Compound & Method & Signed vertical distance of Ga above the clean slab's top atoms [Å] & Distance of Ga from the ideal lattice position [Å] & Nearest-neighbor Ga–Si distance [Å] & Nearest-neighbor Ga–Mo distance [Å] & Bader charge of the gallium atom [e] & Maximum atomic displacement d_max in the host [Å] \\
\hline
Ga substituting for one Si atom in the outermost layer of the Mo/Si-terminated tetragonal MoSi2(110) surface & rev-vdW-DF2 & 0.21 & 0.21 & 2.56 & 2.70 & 0.10 & 0.07 \\